Simulation summary

We ran DFT-r2SCAN on B on Si's site at the C core of the Frank partial of vacancy type in SiC (P63mc) (4H polytype, Burgers vector 1/4[0001], line along ⟨11-20⟩, fault plane (0001), lowest core structure found, one defect per 12.3 Å of line) (remark: this method missed its lab check in Si) and found that its binding energy to the dislocation (positive if they attract, Fermi level at mid-gap, charge 0 at the core and -1 in the bulk) is 1.54 eV, its binding energy to the dislocation (positive if they attract, charge 0) is 2.73 eV and its binding energy to the dislocation (positive if they attract, charge -1) is 1.05 eV.
When Zn_Ga at the perfect screw dislocation in gallium monoarsenide (F4̄3m) (Burgers vector 1/2⟨110⟩, line along ⟨110⟩, core structure: glide set, reconstructed with a double period, one defect per 16.0 Å of line) is calculated with HSE06 on r2SCAN geometries (remark: the same calculation in r2SCAN missed its lab check in Si), the binding energy to the dislocation (positive if they attract, Fermi level 0.17 eV above the valence band) is 0.97 eV and the binding energy to the dislocation (positive if they attract, Fermi level 1.16 eV above the valence band) is 0.26 eV.